| Formula | Symmetry | Functional | Remark | Energy relative to the P63/mmc structure [meV/atom] |
|---|---|---|---|---|
| N | P42/mnm | r2SCAN50 | doubtful: it includes the strain energy of another functional's geometry | -5.34 |
| rutile TiO2 | P42/mnm | SevenNet-0+D3(BJ) (machine-learned potential) | - | -168.1 |
| D022-TiNi3 | - | HSE06 | doubtful: it includes the strain energy of another functional's geometry | 67.24 |
| CaHgGe | Pnma, no. 62 | LDA (VWN) | doubtful: it includes the strain energy of another functional's geometry | -23.15 |
| BaSn | R-3m | TPSS | doubtful: it includes the strain energy of another functional's geometry | 170.2 |
| Zr2N2Te | Immm, no. 71 | GGA-PBEsol | - | 70.35 |
| IrSb | Fm-3m, no. 225 | RPA@r2SCAN | - | 424.9 |
| rhombohedral indium(II) selenide | - | r2SCAN+SOC | doubtful: it includes the strain energy of another functional's geometry | 0.28 |
| palladium monotelluride (PdTe) | P63mc, no. 186 | RPA@r2SCAN | - | 286.5 |
| lithium persulfide (LiS) | Fm-3m, no. 225 | WC | doubtful: it includes the strain energy of another functional's geometry | 407.6 |
| wurtzite mercuric telluride | P63mc, no. 186 | HSE06 | doubtful: it includes the strain energy of another functional's geometry | -170.4 |
| CaCuBi | P63mc, no. 186 | BLYP | doubtful: it includes the strain energy of another functional's geometry | 6.91 |